Calculated properties

With DFT-HSE06, we obtain for a tantalum-for-hafnium substitution adjacent to hydrogen at an interstitial site in polar orthorhombic hafnium oxide (space group No. 29) (charge -1, spin 1/2, about C1 symmetry, nucleus: Hf with 7 O at 2.04 to 2.25 Å, 3.4 Å from the atom with the most spin) (remark: hardly checked against measurements for such a metal; the electron may be partly the host's own; the isotropic part lacks core polarization) a ¹⁷⁷Hf principal hyperfine coupling constant (smallest in magnitude) of 19.2 MHz, a ¹⁷⁷Hf principal hyperfine coupling constant (middle by magnitude) of 20.6 MHz and a principal component of A(¹⁷⁷Hf) with the largest absolute value of 21.2 MHz.